DFT results

The Vac_O-Sc_Hf associate in ordered Hf0.5Zr0.5O2 (Pc) (O site, 2 Hf + 1 Zr neighbours at a mean 2.11 Å, net moment 1 μB at charge -2 and 0 μB at charge -3, metastable form at charge -2) was studied in DD-r2SCAN (remark: the pair isn't bound at some charges; the host also self-traps holes; such values missed their lab check), where its vertical emission energy for radiative hole capture at charge state -3 equals 4.67 eV. Interstitial C in monoclinic ZrO2 (P21/c) (net spin 1 μB at charge +3 and 0 μB at charge +2, in a metastable form at charge +2) was studied in HSE06 (remark: one charge is never the lowest (negative U); the host also self-traps holes; such energies were too low in their lab check), where its vertical emission energy for radiative hole capture at charge state +2 equals 0.76 eV and its vertical optical ionization energy, hole to the valence band, initial charge state +3 equals 4.30 eV. Within HSE06, the point defect Co_La in hexagonal La2O3 (total magnetic moment 3 μB for q = -1 and 2 μB for q = -2, metastable configuration at q = -2) (remark: it has rearranged away from the named sites; the host also self-traps holes; such energies were too low in their lab check) is found to have a vertical emission energy for radiative hole capture at charge state -2 of 2.54 eV. The point defect Ir_Ga in GaP (gallium phosphide) (total magnetization (μB): 3 for q = -1, 2 for q = -2) was studied in HSE06 (remark: the spin is unsure; such energies were too low in their lab check), where its vertical emission energy for radiative capture of an electron by the defect in charge state -1 equals 0.21 eV, its vertical excitation energy from the defect level to the CBM, initial charge state -2 equals 0.62 eV, its vertical emission energy for radiative hole capture at charge state -2 equals 1.63 eV and its vertical optical ionization energy, hole to the valence band, initial charge state -1 equals 2.05 eV. Within HISS, the point defect Br_O in c-In2O3 (total magnetization (μB): 0 for q = +3, 1 for q = +2) (remark: a lower electronic state was found; such values missed their lab check) is found to have a vertical emission energy for radiative capture of an electron by the defect in charge state +3 of 0.43 eV. The point defect As_N in AlN (aluminum nitride) (total magnetization (μB): 1 for q = +3, 2 for q = +2) was studied in r2SCAN (remark: the spin is unsure; a lower electronic state was found; one charge would lose its carrier to a band; such energies were too low in their lab check), where its vertical emission energy for radiative capture of an electron by the defect in charge state +3 equals 2.62 eV and its vertical optical ionization energy, hole to the valence band, initial charge state +3 equals 2.29 eV. As on Si's site next to Pt on Si's site in diamond cubic Si (Fd-3m) (net spin 0 μB at charge +1 and 1 μB at charge 0) was studied in r2SCAN (remark: such energies were too low in their lab check), where its vertical emission energy for radiative capture of an electron by the defect in charge state +1 equals 0.29 eV, its vertical excitation energy from the defect level to the CBM, initial charge state 0 equals 0.47 eV, its vertical emission energy for radiative hole capture at charge state 0 equals 0.30 eV and its vertical optical ionization energy, hole to the valence band, initial charge state +1 equals 0.48 eV. The point defect Si_i in β-SiC (total magnetization (μB): 1 for q = +3, 2 for q = +2) was studied in r2SCAN (remark: the spin is unsure; depends on the cell's size; such energies were too low in their lab check), where its vertical emission energy for radiative capture of an electron by the defect in charge state +3 equals 0.34 eV, its vertical excitation energy from the defect level to the CBM, initial charge state +2 equals 0.59 eV, its vertical emission energy for radiative hole capture at charge state +2 equals 1.13 eV and its vertical optical ionization energy, hole to the valence band, initial charge state +3 equals 1.38 eV. The point defect Vac_Ti in anatase TiO2 (total magnetic moment 2 μB for q = 0 and 1 μB for q = -1, metastable configuration at q = 0) was studied in HSE06 (remark: one charge is never the lowest (negative U); such energies were too low in their lab check), where its vertical emission energy for radiative capture of an electron by the defect in charge state 0 equals 0.40 eV. Within DD-r2SCAN, the point defect O_C in diamond (C) (total magnetization (μB): 0 for q = +2, 1 for q = +1) (remark: such values missed their lab check) is found to have a vertical emission energy for radiative capture of an electron by the defect in charge state +2 of 4.33 eV and a vertical optical ionization energy, hole to the valence band, initial charge state +2 of 1.26 eV. The point defect Co_Mg in MgO (magnesium oxide) (total magnetization (μB): 3 for q = 0, 2 for q = -1) was studied in HISS (remark: such values missed their lab check), where its vertical emission energy for radiative capture of an electron by the defect in charge state 0 equals 0.82 eV, its vertical excitation energy from the defect level to the CBM, initial charge state -1 equals 3.39 eV, its vertical emission energy for radiative hole capture at charge state -1 equals 4.42 eV and its vertical optical ionization energy, hole to the valence band, initial charge state 0 equals 6.99 eV. Within HISS, the point defect N_O in rutile SnO2 (P4_2/mnm) (total magnetization (μB): 0 for q = +5, 1 for q = +4) (remark: it has rearranged away from the named sites; the same atoms are lower as another defect; an unsure charge correction; such values missed their lab check) is found to have a vertical emission energy for radiative capture of an electron by the defect in charge state +5 of 1.49 eV and a vertical optical ionization energy, hole to the valence band, initial charge state +5 of 2.56 eV. Within HSE06, the point defect Co_Ga in β-Ga2O3 (C2/m) (Ga site, CN = 6 (O), d_avg = 2.00 Å, M = 1 μB (q = +1), 0 μB (q = 0)) (remark: the spin is unsure; the host also self-traps holes; such energies were too low in their lab check) is found to have a vertical emission energy for radiative hole capture at charge state 0 of 0.27 eV and a vertical optical ionization energy, hole to the valence band, initial charge state +1 of 1.66 eV. Within DD-r2SCAN, Si on Y's site in cubic Y2O3 (Ia-3) (on the Y site with 6 O neighbours at a mean 2.28 Å, net spin 0 μB at charge -1 and 1 μB at charge -2, in a metastable form at charge -2) (remark: it has rearranged away from the named sites; the host also self-traps holes; such values missed their lab check) is found to have a vertical emission energy for radiative hole capture at charge state -2 of 5.00 eV. The H_i-Vac_O associate in monoclinic HfO2 (O site type: 3 × Hf at mean 2.08 Å, spin polarization 1 μB at q = +2 and 0 μB at q = +1, metastable minimum used for q = +2) was studied in HISS (remark: one charge is never the lowest (negative U); the pair isn't bound at some charges; such values missed their lab check), where its vertical emission energy for radiative capture of an electron by the defect in charge state +2 equals 4.58 eV. Within DD-r2SCAN, the Vac_O-Ge_Si associate in alpha-quartz SiO2 (total magnetic moment 1 μB for q = +1 and 0 μB for q = 0, metastable configuration at q = +1) (remark: one charge is never the lowest (negative U); such values missed their lab check) is found to have a vertical emission energy for radiative capture of an electron by the defect in charge state +1 of 3.61 eV, a vertical excitation energy from the defect level to the CBM, initial charge state 0 of 9.71 eV, a vertical emission energy for radiative hole capture at charge state 0 of 0.87 eV and a vertical optical ionization energy, hole to the valence band, initial charge state +1 of 6.98 eV. Within HSE06, the point defect Sr_La in rhombohedral perovskite LaAlO3 (total magnetization (μB): 2 for q = +1, 1 for q = 0) (remark: such energies were too low in their lab check) is found to have a vertical emission energy for radiative capture of an electron by the defect in charge state +1 of 4.42 eV and a vertical optical ionization energy, hole to the valence band, initial charge state +1 of 1.05 eV. Within r2SCAN, the point defect Si_Al in α-Al2O3 (R-3c) (total magnetic moment 1 μB for q = 0 and 0 μB for q = -1, metastable configuration at q = 0) (remark: it has rearranged away from the named sites; one charge is never the lowest (negative U); such energies were too low in their lab check) is found to have a vertical emission energy for radiative capture of an electron by the defect in charge state 0 of 0.15 eV, a vertical excitation energy from the defect level to the CBM, initial charge state -1 of 4.04 eV, a vertical emission energy for radiative hole capture at charge state -1 of 3.11 eV and a vertical optical ionization energy, hole to the valence band, initial charge state 0 of 7.00 eV. Within r2SCAN, Cr on Zn's site in zinc-blende ZnSe (F-43m) (net spin 3 μB at charge +1 and 4 μB at charge 0) (remark: such energies were too low in their lab check) is found to have a vertical emission energy for radiative capture of an electron by the defect in charge state +1 of 1.09 eV, a vertical excitation energy from the defect level to the CBM, initial charge state 0 of 1.64 eV, a vertical emission energy for radiative hole capture at charge state 0 of 0.24 eV and a vertical optical ionization energy, hole to the valence band, initial charge state +1 of 0.79 eV. As on Te's site in zinc-blende CdTe (F-43m) (net spin 1 μB at charge 0 and 0 μB at charge -1) was studied in DD-r2SCAN (remark: one charge is never the lowest (negative U); such values missed their lab check), where its vertical emission energy for radiative capture of an electron by the defect in charge state 0 equals 1.33 eV and its vertical optical ionization energy, hole to the valence band, initial charge state 0 equals 0.47 eV. Within DD-r2SCAN, the point defect Ta_Ga in CuAu-type In0.5Ga0.5As (total magnetization (μB): 0 for q = +2, 1 for q = +1) (remark: such values missed their lab check) is found to have a vertical emission energy for radiative capture of an electron by the defect in charge state +2 of 0.40 eV, a vertical excitation energy from the defect level to the CBM, initial charge state +1 of 0.64 eV and a vertical optical ionization energy, hole to the valence band, initial charge state +2 of 0.26 eV. The Vac_Zn-Ga_Zn associate in ZnO (zinc oxide) (total magnetization (μB): 1 for q = 0, 0 for q = -1) was studied in HISS (remark: such values missed their lab check), where its vertical emission energy for radiative capture of an electron by the defect in charge state 0 equals 1.05 eV, its vertical excitation energy from the defect level to the CBM, initial charge state -1 equals 3.05 eV, its vertical emission energy for radiative hole capture at charge state -1 equals 0.41 eV and its vertical optical ionization energy, hole to the valence band, initial charge state 0 equals 2.41 eV. Ga on Si's site next to a vacancy of Ge in zinc-blende SiGe (F-43m) (an ordered alloy, net spin 1 μB at charge 0 and 2 μB at charge -1) was studied in HISS (remark: the same atoms are lower as another defect; the spin is unsure; such values missed their lab check), where its vertical emission energy for radiative capture of an electron by the defect in charge state 0 equals 0.56 eV, its vertical excitation energy from the defect level to the CBM, initial charge state -1 equals 0.92 eV, its vertical emission energy for radiative hole capture at charge state -1 equals 0.43 eV and its vertical optical ionization energy, hole to the valence band, initial charge state 0 equals 0.79 eV. The Vac_Ga-In_Ga associate in GaN (gallium nitride) (total magnetization (μB): 3 for q = 0, 2 for q = -1) was studied in DD-r2SCAN (remark: the spin is unsure; such values missed their lab check), where its vertical emission energy for radiative capture of an electron by the defect in charge state 0 equals 1.43 eV, its vertical excitation energy from the defect level to the CBM, initial charge state -1 equals 2.61 eV, its vertical emission energy for radiative hole capture at charge state -1 equals 1.09 eV and its vertical optical ionization energy, hole to the valence band, initial charge state 0 equals 2.26 eV. Within HISS, the Vac_In-Sn_Ga associate in InGaZnO4 (indium gallium zinc oxide) (P2/m) (with an ordered cation distribution, In sublattice site surrounded by 6 O at 2.19 Å on average, net spin moment 2 μB when the charge is 0 and 1 μB when it is -1) (remark: one charge is never the lowest (negative U); the same atoms are lower as another defect; such values missed their lab check) is found to have a vertical emission energy for radiative capture of an electron by the defect in charge state 0 of 1.06 eV, a vertical excitation energy from the defect level to the CBM, initial charge state -1 of 3.70 eV, a vertical emission energy for radiative hole capture at charge state -1 of 0.35 eV and a vertical optical ionization energy, hole to the valence band, initial charge state 0 of 2.98 eV. The point defect Ag_Ti in tetragonal SrTiO3 (total magnetization (μB): 2 for q = -1, 1 for q = -2) was studied in DD-r2SCAN (remark: depends on the cell's size; may include a distortion of the host itself; such values missed their lab check), where its vertical emission energy for radiative capture of an electron by the defect in charge state -1 equals 0.89 eV, its vertical excitation energy from the defect level to the CBM, initial charge state -2 equals 2.95 eV, its vertical emission energy for radiative hole capture at charge state -2 equals 0.80 eV and its vertical optical ionization energy, hole to the valence band, initial charge state -1 equals 2.86 eV. Within HSE06, Al on As's site in zinc-blende AlAs (F-43m) (net spin 1 μB at charge -1 and 0 μB at charge -2) (remark: such energies were too low in their lab check) is found to have a vertical emission energy for radiative capture of an electron by the defect in charge state -1 of 0.21 eV, a vertical excitation energy from the defect level to the CBM, initial charge state -2 of 0.76 eV, a vertical emission energy for radiative hole capture at charge state -2 of 1.32 eV and a vertical optical ionization energy, hole to the valence band, initial charge state -1 of 1.87 eV. Within HISS, P on S's site in zinc-blende ZnS (F-43m) (net spin 1 μB at charge +2 and 0 μB at charge +1) (remark: one charge is never the lowest (negative U); such values missed their lab check) is found to have a vertical emission energy for radiative capture of an electron by the defect in charge state +2 of 2.77 eV and a vertical optical ionization energy, hole to the valence band, initial charge state +2 of 1.16 eV. The point defect Cr_Si in sinoite (Si2N2O) (total magnetization (μB): 2 for q = 0, 3 for q = -1) was studied in HISS (remark: such values missed their lab check), where its vertical emission energy for radiative capture of an electron by the defect in charge state 0 equals 2.74 eV, its vertical excitation energy from the defect level to the CBM, initial charge state -1 equals 5.24 eV, its vertical emission energy for radiative hole capture at charge state -1 equals 2.19 eV and its vertical optical ionization energy, hole to the valence band, initial charge state 0 equals 4.69 eV. The Vac_Ge-B_Ge associate in Ge (total magnetization (μB): 1 for q = -2, 0 for q = -3) was studied in HISS (remark: the pair isn't bound at some charges; such values missed their lab check), where its vertical emission energy for radiative capture of an electron by the defect in charge state -2 equals 0.07 eV, its vertical excitation energy from the defect level to the CBM, initial charge state -3 equals 0.35 eV, its vertical emission energy for radiative hole capture at charge state -3 equals 0.72 eV and its vertical optical ionization energy, hole to the valence band, initial charge state -2 equals 1.00 eV. The point defect N_O in hafnon (HfSiO4) (total magnetic moment 1 μB for q = +2 and 0 μB for q = +1, metastable configuration at q = +2) was studied in r2SCAN (remark: one charge is never the lowest (negative U); the same atoms are lower as another defect; the spin is unsure; such energies were too low in their lab check), where its vertical emission energy for radiative capture of an electron by the defect in charge state +2 equals 4.49 eV and its vertical optical ionization energy, hole to the valence band, initial charge state +2 equals 1.51 eV. The point defect N_O in zircon-type ZrSiO4 (total magnetization (μB): 1 for q = +4, 2 for q = +3) was studied in r2SCAN (remark: it has rearranged away from the named sites; the same atoms are lower as another defect; one charge is never the lowest (negative U); such energies were too low in their lab check), where its vertical emission energy for radiative capture of an electron by the defect in charge state +4 equals 2.79 eV and its vertical optical ionization energy, hole to the valence band, initial charge state +4 equals 2.45 eV.